reaction RuCp(CO)* → Ru(CO)* + (Cp)* on Ru(10-15)
functional: rev-vdW-DF2
ruthenium-carbon distance in the activated complex (bond being broken): 2.34 Å
magnitude of the TS imaginary frequency with the slab atoms held fixed: 71 cm⁻¹
net adsorbate charge at the transition state from Bader analysis: -0.72 e
ZPE correction to E_a,fwd: -0.12 eV